DFT results

When La6NiTe5 (lanthanum nickel telluride) (space group C2/m) is calculated with HSE06, the theoretical band gap is 0.00 eV.